Calculated properties

Formula; Case; Theory; Remark; Result
adsorbed CHNH2 on Sc–Si-terminated ScSi(010) (lattice constants ordered c < a < b); -; optB88-vdW//rev-vdW-DF2; the same calculation in rev-vdW-DF2 missed its lab check; formation energy (against CH4(g), NH3(g) and H2(g)) 1.33 eV
Al/Sc-terminated Al3Sc(111) with adsorbed CH3NH; -; r²SCAN+rVV10//rev-vdW-DF2; the same calculation in rev-vdW-DF2 missed its lab check; formation energy (against CH4(g), NH3(g) and H2(g)) 0.06 eV
CCCCC/CoSi2(111) (Si-terminated); -; RPBE//rev-vdW-DF2; "the same calculation in rev-vdW-DF2 missed its lab check; the surface itself rearranges"; formation energy (against CH4(g) and H2(g)) 11.00 eV
O interstitial in 4:1:1 (In:Ga:Zn) amorphous In-Ga-Zn oxide; at a site where it rests at charge 0 as a peroxide ion, with O bonded to In at 2.16 Å, In at 2.18 Å, and O bonded to Zn at 2.07 Å, In at 2.32 Å, In at 2.40 Å, Fermi level at the conduction band minimum, against ½O2; HISS; "a learned potential made the glass; not checked against measurements, and a related check on crystals missed; one site in one model"; "formation energy (charge 0) 0.54 eV; formation energy (charge -2) -2.17 eV"
one added water molecule (whole or as two hydroxyls) in amorphous In-Zn oxide (In:Zn = 1:2); mean over sites beside voids, Fermi level at the conduction band minimum, against water vapour; r²SCAN; "a learned potential made the glass; not checked against measurements, and a related check on crystals missed; without dispersion"; "formation energy (charge 0, as two hydroxyls) -1.14 eV; formation energy (charge 0, as a whole molecule) -0.47 eV"
Ru(CO)2 adsorbed on Ru(0001) precovered with 7.9 CO per nm²; 1.02 nm² cell; RPBE//rev-vdW-DF2; "the same calculation in rev-vdW-DF2 missed its lab check on clean surfaces; an adsorbed state may be short-lived"; "formation energy (against Ru(s), CH4(g), H2O(g) and H2(g)) 5.11 eV; change in adsorption energy from the clean surface (positive if weaker) 1.28 eV"
H adsorbed on the Al/Ni-terminated (110) surface of NiAl with 10.7 preadsorbed O atoms per nm²; slab cell with a surface area of 0.94 nm²; r²SCAN+rVV10//rev-vdW-DF2; "the same calculation in rev-vdW-DF2 missed its lab check on clean surfaces; the surface itself rearranges"; "formation energy (against H2(g)) -0.64 eV; change in adsorption energy from the clean surface (positive if weaker) -0.19 eV"
Rh(111) with adsorbed CH2C(O)CHC(CH2)O; -; r²SCAN+rVV10//rev-vdW-DF2; "the same calculation in rev-vdW-DF2 missed its lab check; the slab's lower magnetic state isn't used"; formation energy (against CH4(g), H2O(g) and H2(g)) 4.77 eV
SiH3SiH adsorbed on Si-terminated C49-TiSi2(021) (axes a < c < b); -; r²SCAN+rVV10//rev-vdW-DF2; the same calculation in rev-vdW-DF2 missed its lab check; formation energy (against SiH4(g) and H2(g)) -0.99 eV
oxygen vacancy near the a-Al2O3/a-InGa3Zn2O8 interface; z = 4.2 Å into a-Al2O3 (z = 0 at interface 1), bonding neighbors: 4 Al, E_F = 0 at the a-InGa3Zn2O8 VBM, O2 molecules as chemical potential reference; r²SCAN; "one site in one model; not checked against measurements"; "formation energy (charge +1) 4.48 eV; formation energy (charge 0) 6.92 eV"
substitutional F at the O site in a-InGaZnO with In:Ga:Zn = 10:1:1; fourfold O site in the pristine host with Zn at 2.03 Å and In at 2.13, 2.16 and 2.37 Å, E_F = E_C, ½F2 and ½O2 as references; HISS; "a learned potential made the glass; not checked against measurements; one site in one model"; "formation energy (charge +1) -0.95 eV; formation energy (charge -1) -0.19 eV"
N on O's site in amorphous In-Ga oxide (In:Ga = 1:1); at an O site originally bonded to Ga at 1.90 Å, Ga at 1.92 Å, In at 2.24 Å, Fermi level at the conduction band minimum, against ½N2 and ½O2; r²SCAN; "a learned potential made the glass; not checked against measurements, and a related check on crystals missed; one site in one model; may include the glass's own relaxation; includes a lasting rearrangement of the glass"; formation energy (charge +1) 4.94 eV
CH2CN adsorbed on Ni/Si-terminated NiSi(111); -; r²SCAN+rVV10//rev-vdW-DF2; the same calculation in rev-vdW-DF2 missed its lab check; formation energy (against CH4(g), NH3(g) and H2(g)) 2.19 eV
Mo(110) with adsorbed CHCHCHCHCH; -; r²SCAN+rVV10//rev-vdW-DF2; the same calculation in rev-vdW-DF2 missed its lab check; formation energy (against CH4(g) and H2(g)) 3.42 eV
interstitial H in the GeO2/Ge(001) interface region; 0.8 Å into the amorphous GeO2 from interface 1, bonded to 1 O at charge +1, bonded to 1 O at charge -1, Fermi level at the VBM of Ge, against H2 molecules; HISS; "one site in one model; includes a wider rearrangement of the stack; the H stays a proton, with its electrons on the stack's own atoms; not checked against measurements"; formation energy (charge -1) 1.55 eV
O_i point defect near the interface of a-Al2O3 on a-InGaZn4O7; 2.5 Å into the amorphous InGaZn4O7 from interface 2, bonded to 3 In at charge 0, bonded to 3 In at charge -2, Fermi level at the VBM of amorphous InGaZn4O7, against O2 molecules; r²SCAN; "one site in one model; not checked against measurements"; formation energy (charge -1) 1.75 eV
N occupying the oxygen site in underdense a-InGaZnO4 (ρ = 5.24 g cm⁻³); E_F at the CB minimum, chemical potentials set to half the N2 and O2 energies, oxygen site previously 1.91 Å from Ga, 1.95 Å from Zn and 2.17 Å from In; r²SCAN; "a learned potential made the glass; not checked against measurements, and a related check on crystals missed; one site in one model; the holes would rather be in the valence band"; formation energy (charge +1) 6.14 eV
cyclo[CH2CH2CH2CH2CH2CH] adsorbed on Al-terminated Al3Ti(110); -; optB88-vdW//rev-vdW-DF2; the same calculation in rev-vdW-DF2 missed its lab check; formation energy (against CH4(g) and H2(g)) 4.02 eV
V_O near the a-HfO2/1L-WSe2 interface; within amorphous HfO2 at 2.0 Å from interface 2, bonded neighbors of site: 3 Hf, E_F − E_V(monolayer WSe2) = 0, vs. molecular O2; r²SCAN+rVV10; "one site in one model; the defect moves or rebonds away from this site; not checked against measurements"; formation energy (charge 0) 4.33 eV
atomic O adsorbed on Ir(211) precovered with 3.7 O per nm²; 1.09 nm² cell; rev-vdW-DF2; this method missed its lab check on clean surfaces; "formation energy (against H2O(g) and H2(g)) 0.84 eV; change in adsorption energy from the clean surface (positive if weaker) 1.04 eV"
Ta(NH)Cl4 adsorbed on (10-11)-oriented ε-TaN terminated by nitrogen atoms; -; RPBE//rev-vdW-DF2; "the same calculation in rev-vdW-DF2 missed its lab check; a bond is so stretched that an adsorbate may be little more than its pieces; some starts fell apart, so it may be short-lived"; formation energy (against Ta(s), HCl(g), NH3(g) and H2(g)) -6.24 eV
self-trapped holes (a peroxide at charge +2) in amorphous In-Ga-Zn oxide (In:Ga:Zn = 1:2:1); on atoms within a few Å of an O site at the top of the valence band, originally bonded to Ga at 1.78 Å, Zn at 1.96 Å, In at 2.02 Å, Fermi level at the conduction band minimum, against the perfect film; HISS; "a learned potential made the glass; not checked against measurements, and a related check on crystals missed; a single hole may be bound too weakly; one site in one model"; formation energy (charge +1) 2.67 eV
N-for-O substitution in amorphous Ga-Zn oxide with 1 Ga to every 5 Zn; on a threefold O site with Ga (1.82, 1.84 Å) and Zn (1.98 Å) neighbors in the defect-free host, Fermi energy at the conduction band edge, with respect to ½N2 and ½O2; r²SCAN; "a learned potential made the glass; not checked against measurements, and a related check on crystals missed; one site in one model; the holes would rather be in the valence band"; formation energy (charge +1) 6.79 eV
CH2C adsorbed on Al-terminated Al3Ta(110); -; optB88-vdW//rev-vdW-DF2; the same calculation in rev-vdW-DF2 missed its lab check; formation energy (against CH4(g) and H2(g)) 2.46 eV